Computed values

r²SCAN predicts that SnSm4S2 (Cmcm, orthorhombic) has a compression modulus of 75 GPa.
r²SCAN gives Ge3Sb4O12 (I-43d, cubic) a compression modulus of 36 GPa.
r²SCAN gives FeVAs2 (Pmc21, orthorhombic) a compression modulus of 86 GPa.
r²SCAN predicts that Ba2OTe (P4/nmm, tetragonal) has a compression modulus of 38 GPa.
r²SCAN+rVV10 predicts that AlGe2Bi (Cc, monoclinic) has a compression modulus of 56 GPa.
r²SCAN gives Tc3Ti5 (P4/mmm, tetragonal) a compression modulus of 164 GPa.
r²SCAN predicts that PtMn3N antiperovskite has a compression modulus of 140 GPa.
r²SCAN gives MgRb2SiTe4 (I-42m, tetragonal) a compression modulus of 18 GPa.
r²SCAN+U gives V2FeO6 (P-1, triclinic) a compression modulus of 92 GPa.
r²SCAN predicts that RhFeLaSi2 (I-4m2, tetragonal) has a compression modulus of 110 GPa.
r²SCAN gives Nd5Se7 (C2/m, monoclinic) a compression modulus of 64 GPa.
GGA-PBEsol gives Ga4Ti2Tb (I4/mmm, tetragonal) a compression modulus of 106 GPa.
r²SCAN gives zinc-blende BeO a compression modulus of 225 GPa. Measurements on BeO (P63mc) find a bulk modulus of 220.1 GPa (298 K, isothermal).
r²SCAN+U gives SnVO5P (P-1, triclinic) a compression modulus of 81 GPa.
r²SCAN+rVV10 predicts that Ta6Mg3O11 (P-3m1, trigonal) has a compression modulus of 209 GPa.
r²SCAN predicts that pyrite-type Ir3Te8 (R-3, rhombohedral) has a compression modulus of 75 GPa.
r²SCAN gives AlHg2AgTe4 (I-4, tetragonal) a compression modulus of 43 GPa.
r²SCAN+rVV10 gives Cs2Se3 (Cmc21, orthorhombic) a compression modulus of 15 GPa.
r²SCAN predicts that ε-Lu2S3 has a compression modulus of 82 GPa.
r²SCAN+rVV10 predicts that Zn2MgTe3 (Cc, monoclinic) has a compression modulus of 47 GPa.
r²SCAN gives Fe3Al2Ge (P63/mmc) a compression modulus of 143 GPa.
r²SCAN+rVV10 gives Ta2Bi4O11 (P-1, triclinic) a compression modulus of 95 GPa.
r²SCAN predicts that Zn7Pd4La3 (C2/m, monoclinic) has a compression modulus of 89 GPa.
r²SCAN+U predicts that CaCuMg30O32 (P4/mmm) has a compression modulus of 165 GPa.
r²SCAN gives ZnLaSbO (P4/nmm, tetragonal) a compression modulus of 66 GPa.
r²SCAN gives BaPtO3 (P63mc) a compression modulus of 71 GPa.
r²SCAN predicts that NbNiO4 (I41md, tetragonal) has a compression modulus of 194 GPa.
r²SCAN predicts that La3Sc2Ga3O12 (Ia-3d) has a compression modulus of 152 GPa.
r²SCAN+rVV10 gives Bi2Ca3O (Cmcm, orthorhombic) a compression modulus of 46 GPa.
r²SCAN predicts that ThOs4B4 (P42/n) has a compression modulus of 288 GPa.
r²SCAN+rVV10 predicts that Zn3LiSe4 (I-42m, tetragonal) has a compression modulus of 52 GPa.
r²SCAN predicts that ZnHf5Sb3 (P63/mcm, hexagonal) has a compression modulus of 129 GPa.